First-principles data

compound & symmetry & case & expt. & functional & remark & result \\
\hline
Pd$_2$Au$_2$In$_3$ & Cmmm, #65 & 197Au Mössbauer effect & - & r²SCAN & - & gold quadrupole splitting Δ 1.24 mm/s; electric field gradient V$_{zz}$ at Au 10.5 ×10²¹ V/m²; EFG asymmetry parameter η at the Au site 0.86 \\
AuSn$_2$As & R$\bar{3}$m, #166 & 197Au Mössbauer effect & - & r²SCAN & - & gold quadrupole splitting Δ -0.87 mm/s; electric field gradient V$_{zz}$ at Au -8.20 ×10²¹ V/m²; EFG asymmetry parameter η at the Au site 0.00 \\
TaN–InGaAs$_2$(110) interface & - & - & - & r²SCAN & - & interface energy per unit area 0.88 J m-2 \\
LaIrIn$_2$Te & P4/mmm, #123 & - & - & r²SCAN+rVV10 & - & electric field gradient V$_{zz}$ at La -0.41 ×10²¹ V/m²; La quadrupolar coupling magnitude 2.03 MHz; highest-frequency La NQR line 0.435 MHz; electric field gradient V$_{zz}$ at Ir 78.3 ×10²¹ V/m²; EFG asymmetry parameter η at the Ir site 0.00 \\
BaFe$_2$S$_3$ & Pm, #6 & - & - & r²SCAN and PBEsol+U & - & lattice contribution to the permittivity ε$_{latt}$ 9.21; maximum polar LO phonon wavenumber 399 cm-1 \\
bilayer with BiTeI on top of InSe & - & - & - & r²SCAN+rVV10 with HSE06 band edges & this method failed a lab check: barrier for holes & band offset VBM(InSe) − VBM(BiTeI) -0.164 eV \\
C$_6$H$_{18}$FeHgN$_4$Sb$_2$Se$_5$ & P$\bar{1}$, #2 & - & - & r²SCAN+rVV10 & - & electric field gradient V$_{zz}$ at Hg 22.9 ×10²¹ V/m²; EFG asymmetry parameter η at the Hg site 0.53; Hg quadrupolar coupling magnitude 214 MHz; highest-frequency Hg NQR line 112 MHz \\
SrFe$_2$P$_2$ & I4/mmm, #139 & - & - & r²SCAN + spin-orbit coupling & - & magneto-crystalline anisotropy energy density K$_{MCA}$ 0.076 MJ/m³; magnetic anisotropy energy (MAE) 0.021 meV per magnetic atom \\
CuN$_3$ & I4$_1$/a, #88 & r²SCAN-relaxed geometry & band gap 4.17 eV & G0W0@r²SCAN & - & calculated E$_g$ (direct) 2.79 eV \\
α-quartz GeO$_2$ & - & Y–Y defect pair ($\mathrm{Y_{Ge}}$–$\mathrm{Y_{Ge}}$) & - & r²SCAN & Y_Ge–Y_Ge(-2) is lower with its parts further apart; Y_Ge–Y_Ge(-2) may not be converged & (0/2−) thermodynamic transition level above the valence band edge 2.26 eV \\
Mg$_8$Ir$_2$Zn & C2/m, #12 & - & - & r²SCAN & - & electric field gradient V$_{zz}$ at Ir -7.65 ×10²¹ V/m²; EFG asymmetry parameter η at the Ir site 0.05; Ir quadrupolar coupling magnitude 151 MHz; highest-frequency Ir NQR line 75.5 MHz \\
CaIrPtGa$_2$ & P4/nmm, #129 & 193Ir Mössbauer effect & - & r²SCAN & - & iridium quadrupole splitting Δ 4.15 mm/s; electric field gradient V$_{zz}$ at Ir 26.9 ×10²¹ V/m²; EFG asymmetry parameter η at the Ir site 0.00 \\
Pd7Cu4Au & P-3m1 & - & - & r²SCAN & - & electric field gradient V$_{zz}$ at Au -0.81 ×10²¹ V/m²; EFG asymmetry parameter η at the Au site 0.00; Au quadrupolar coupling magnitude 10.8 MHz; highest-frequency Au NQR line 5.38 MHz \\
In$_3$Sn & C2/m, #12 & - & - & r²SCAN & - & energy above hull (E$_{hull}$) 72 meV per atom \\
SrAuAl & P-6m2 & 197Au Mössbauer spectrum & - & r²SCAN & - & gold quadrupole splitting Δ 3.68 mm/s; electric field gradient V$_{zz}$ at Au 34.7 ×10²¹ V/m²; EFG asymmetry parameter η at the Au site 0.00 \\
R3c BiAlO3(11-20) on P42/mnm MgF2(100) & - & - & - & r²SCAN+rVV10 with HSE06 band edges & this method missed its lab check & band offset CBM(BiAlO$_3$) − CBM(MgF$_2$) -2.69 eV \\